DFT results

- Cs4Pa3USe12 [Im-3m, No. 229]: r2SCAN+rVV10 calculated band gap Eg 0.68 eV
- Cr2ZrSbO8 [Cmmm]: r2SCAN+U interband contribution to ε2 at 0.5 eV 3.8, interband contribution to ε2 at 0.75 eV 4.5, interband contribution to ε2 at 1 eV 1.4, interband contribution to ε2 at 1.25 eV 1.1, interband contribution to ε2 at 1.5 eV 0.89, interband contribution to ε2 at 2 eV 0.36
- AcTeI [Pmmn, No. 59]: r2SCAN+rVV10 energy above the convex hull 96 meV per atom, cohesive energy (E_coh) 4.39 eV/atom, mass density 5.78 g/cm3, ΔEf with SOC -1.778 eV/atom
- BaSrAu [P3m1, No. 156]: r2SCAN+rVV10 ρλ figure of merit along the worst transport axis 25.0 ×10⁻¹⁶ Ω m², spin polarization of the current -4 %
- K6MgH8 [Fm-3m, No. 225]: r2SCAN r2SCAN band gap without spin-orbit coupling 2.72 eV
- ScVNi2Sn2 [Pmn21, No. 31], Sn-119 Mossbauer data: r2SCAN mean isomer shift δ with respect to CaSnO3 or SnO2 1.56 mm/s
- AgGa3Al2 [C2/m, No. 12]: r2SCAN 3p orbital population per Al atom (occupied states) 2.0, DOS-weighted average of E − EF over occupied Al 3p states -4.45 eV
- WMnRh2 [P4/mmm]: r2SCAN interband contribution to ε2 at 0.5 eV 43, interband contribution to ε2 at 0.75 eV 39, interband contribution to ε2 at 1 eV 34, interband contribution to ε2 at 1.25 eV 33, interband contribution to ε2 at 1.5 eV 33, interband contribution to ε2 at 2 eV 42